Computed values

β-Si3N4(0001) with 6.0 NH2 and 6.0 NH per nm², etch step (*N)SiF3 + H2S(g) → *NH + SiF3(SH)(g) (H2S breaking the last Si-N back bond; once the site has reacted with 2 HF; the site also has a dative bond), 1.50 nm² cell
functional: r²SCAN+rVV10
remark: other bonds change too; the reference surface relaxed to a lower form; charges from the smooth valence density
partial charge (Bader) on the reacting silicon at the transition state: 3.22 e
partial charge (Bader) on the reacting nitrogen at the transition state: -2.12 e
partial charge (Bader) on the reacting sulfur at the transition state: -0.49 e
partial charge (Bader) on the reacting hydrogen at the transition state: 0.37 e